amorphous indium zinc oxide with an atomic In:Zn ratio of 2:1, In atom (bonded to 6 O; 3.86 Å from the defect) at interstitial H (charge -1; as H on metal; nearest metals Zn at 1.6 Å, In at 2.1 Å, In at 3.1 Å, In at 3.6 Å and Zn at 3.6 Å) / DFT-r2SCAN (remark: such values missed their lab check, which had only other elements; a learned potential made the glass; usually not the lowest form at this charge) / QCC C_Q for In-115: -268 MHz / asymmetry parameter of the nuclear quadrupole interaction: 0.26